Computed values

r2SCAN meta-GGA gives an atomically thin sheet of WSeTe (+1.2% in-plane biaxial strain) a theoretical electronic band gap of 1.2 eV.
r2SCAN meta-GGA predicts that Sn$_{3}$Ge$_{2}$SiN$_{8}$ in Pm, #6 ((001) biaxial strain, ε = -1%) has a theoretical electronic band gap of 1.5 eV.